[r2SCAN meta-GGA] Mg2ZnO3 in P-3m1, Na at the Mg position, 1 in 8: total spin moment per cell = 1 Bohr magnetons, largest single-site spin moment (m_max) = 0.169 Bohr magnetons